Calculated properties

According to HSE06 with spin-orbit coupling where it matters, at 300 K, arsenopyrite-type RuSbTe (P21/c) has a density-of-states mass of the holes in HSE06 of 0.95 mₑ.
According to HSE06 with spin-orbit coupling where it matters, at 300 K, BaZrN2 (barium zirconium nitride) (P4/nmm) has a density-of-states mass of the holes in HSE06 of 0.88 mₑ.
At the HSE06 with spin-orbit coupling where it matters, at 300 K level, rock-salt barium sulphide shows a density-of-states mass of the holes in HSE06 of 1.80 mₑ.
At the HSE06 with spin-orbit coupling where it matters, at 300 K level, Ag2SiTe2Se (Cmc21) shows a density-of-states mass of the holes in HSE06 of 0.93 mₑ.
According to HSE06 with spin-orbit coupling where it matters, at 300 K, ordered CdTe0.2S0.8 (I-4m2) has a density-of-states mass of the holes in HSE06 of 0.93 mₑ.
According to HSE06 with spin-orbit coupling where it matters, at 300 K, AgZnInTe3 (C2221) (carriers: holes) has a density-of-states mass of the holes in HSE06 of 0.46 mₑ.
According to HSE06 with spin-orbit coupling where it matters, at 300 K, BaCu2O2 (barium copper oxide) (I41/amd) has a density-of-states mass of the holes in HSE06 of 1.96 mₑ.
At the HSE06 with spin-orbit coupling where it matters, at 300 K level, BaCdPF (P4/nmm) shows a density-of-states mass of the holes in HSE06 of 1.61 mₑ.
At the HSE06 with spin-orbit coupling where it matters, at 300 K level, ordered CdGe0.5Si0.5P2 (I-4) shows a density-of-states mass of the holes in HSE06 of 0.43 mₑ.
At the HSE06 with spin-orbit coupling where it matters, at 300 K level, Ga2GeS4 (C2/m) shows a density-of-states mass of the holes in HSE06 of 0.82 mₑ.
At the HSE06 with spin-orbit coupling where it matters, at 300 K level, AgSbS (Pnma) shows a density-of-states mass of the holes in HSE06 of 0.41 mₑ.
At the HSE06 with spin-orbit coupling where it matters, at 300 K level, OsSbS (P21/c) shows a density-of-states mass of the holes in HSE06 of 2.62 mₑ.
At the HSE06 with spin-orbit coupling where it matters, at 300 K level, Mg2ZnAs2 (magnesium zinc arsenide) (P3m1) shows a density-of-states mass of the holes in HSE06 of 0.53 mₑ.
At the HSE06 with spin-orbit coupling where it matters, at 300 K level, Ag3ZnF6 (silver zinc fluoride) (P21/c) (remark: without spin-orbit coupling) shows a density-of-states mass of the holes in HSE06 of 19.60 mₑ.
According to HSE06 with spin-orbit coupling where it matters, at 300 K, chalcopyrite copper gallium disulfide has a density-of-states mass of the holes in HSE06 of 0.88 mₑ.
According to HSE06 with spin-orbit coupling where it matters, at 300 K, wurtsalt ZnZrN2 (P3m1) has a density-of-states mass of the holes in HSE06 of 0.84 mₑ.
At the HSE06 with spin-orbit coupling where it matters, at 300 K level, Cu2HgSnTeSe3 (Cm) shows a density-of-states mass of the holes in HSE06 of 0.48 mₑ.
At the HSE06 with spin-orbit coupling where it matters, at 300 K level, Al2GeTe (I-42d) shows a density-of-states mass of the holes in HSE06 of 0.39 mₑ.
At the HSE06 with spin-orbit coupling where it matters, at 300 K level, HgInAsSe (R3m) shows a density-of-states mass of the holes in HSE06 of 0.31 mₑ.
At the HSE06 with spin-orbit coupling where it matters, at 300 K level, In2GeSe4 (C2/m) shows a density-of-states mass of the holes in HSE06 of 0.82 mₑ.
At the HSE06 with spin-orbit coupling where it matters, at 300 K level, Cu2InBS4 (I-4) shows a density-of-states mass of the holes in HSE06 of 4.29 mₑ.
At the HSE06 with spin-orbit coupling where it matters, at 300 K level, BeGeN2 (Pna21) shows a density-of-states mass of the holes in HSE06 of 1.46 mₑ.
At the HSE06 with spin-orbit coupling where it matters, at 300 K level, ZnBeS2 (zinc beryllium sulfide) (R3m) (carriers: holes) shows a density-of-states mass of the holes in HSE06 of 0.97 mₑ.
At the HSE06 with spin-orbit coupling where it matters, at 300 K level, Zn3BeSe4 (zinc beryllium selenide) (I-42m) shows a density-of-states mass of the holes in HSE06 of 0.73 mₑ.
At the HSE06 with spin-orbit coupling where it matters, at 300 K level, Ag3PSe4 (Pmn21) shows a density-of-states mass of the holes in HSE06 of 2.53 mₑ.
According to HSE06 with spin-orbit coupling where it matters, at 300 K, AgGa2AsSe2 (I-4m2) has a density-of-states mass of the holes in HSE06 of 0.42 mₑ.
At the HSE06 with spin-orbit coupling where it matters, at 300 K level, Ag2CdSnTe2Se2 (C2) shows a density-of-states mass of the holes in HSE06 of 0.53 mₑ.
According to HSE06 with spin-orbit coupling where it matters, at 300 K, Cd3PCl3 (P-3m1) has a density-of-states mass of the holes in HSE06 of 21.70 mₑ.
According to HSE06 with spin-orbit coupling where it matters, at 300 K, AgCuHgSiSe4 (I-4) has a density-of-states mass of the holes in HSE06 of 0.83 mₑ.
At the HSE06 with spin-orbit coupling where it matters, at 300 K level, Ag2HgGeSe2S2 (Pc) (carriers: holes) shows a density-of-states mass of the holes in HSE06 of 0.97 mₑ.
At the HSE06 with spin-orbit coupling where it matters, at 300 K level, ordered Hg0.4Cd0.6Se0.2S0.8 (I-4m2) shows a density-of-states mass of the holes in HSE06 of 1.18 mₑ.
At the HSE06 with spin-orbit coupling where it matters, at 300 K level, CaZn2N2 (calcium zinc nitride) (P-3m1) shows a density-of-states mass of the holes in HSE06 of 1.30 mₑ.